Calculated properties

| formula | symmetry | functional | remark | net magnetic moment μ [μB per atom] |
|---|---|---|---|---|
| monoclinic Cd4Sb4AsP3 | C2 | DFT (r2SCAN) | - | 0.00 |
| Mo3O8 | Cmmm | DFT (r2SCAN) | - | 0.00 |
| triclinic strontium hafnium nitride Sr4HfN4 | P-1 | DFT (r2SCAN) | - | 0.00 |
| tetragonal TaBO4 (tantalum borate) | I4_1/a | DFT (r2SCAN) | - | 0.00 |
| cubic Mg-Ag-Sn compound MgAgSn | F-43m | DFT (r2SCAN) | - | 0.00 |
| tetragonal La-Ag-Zn compound LaAg8Zn4 | I4/mmm | DFT (r2SCAN) | - | 0.00 |
| hexagonal LaCO6N | P-6m2 | r2SCAN+rVV10 | - | 0.00 |
| Cu2GaBS4 | Pna21 | DFT (r2SCAN) | - | 0.00 |
| CsV2O5 | P21/c | r2SCAN+U | - | 0.00 |
| orthorhombic magnesium tantalum sulfide MgTa2S4 | Pnnm | DFT (r2SCAN) | - | 0.00 |
| hexagonal Rh-Bi compound RhBi | P6/mmm | rev-vdW-DF2 | - | 0.00 |
| rhombohedral scandium titanium nitride ScTiN2 | R-3m | DFT (PBEsol) | - | 0.00 |
| monoclinic ScAsS | P2_1/m | DFT (r2SCAN) | - | 0.00 |
| monoclinic Si7As5 | P2/m | DFT (r2SCAN) | - | 0.00 |
| hexagonal palladium phosphide PdP | P6_3/mmc | DFT (r2SCAN) | - | 0.00 |
| RhGa6 | Ccce | DFT (r2SCAN) | - | 0.00 |
| Ni3ZnN | Cmcm | DFT (r2SCAN) | - | 0.00 |
| tetragonal Ca-Zr-Ir-Zn compound Ca7ZrIrZn | P4/nmm | DFT (r2SCAN) | - | 0.00 |
| K2Pd3Te4 | P4/nmm | hybrid DFT (HSE06) | - | 0.00 |
| orthorhombic Al4Ga4P6S3 | Cmc2_1 | r2SCANh | - | 0.00 |
| cubic Li-Ni-Al compound LiNi2Al | Fm-3m | r2SCAN+rVV10 | - | 0.08 |
| monoclinic magnesium nickel oxide MgNi3O6 | C2/m | DFT (r2SCAN) | the magnetic order is undecided | 0.20 |
| cubic CaTiO3 | Pm-3m | DFT (r2SCAN) | - | 0.00 |
| hexagonal Cs-Zn-Bi compound CsZnBi | P6_3/mmc | r2SCAN+rVV10 | - | 0.00 |